- ordered AlP₀.₇₅As₀.₂₅(112̄0) (space group R3m), 5.9 Å thick film: DFT (LDA) electron affinity (EA) 5.3 eV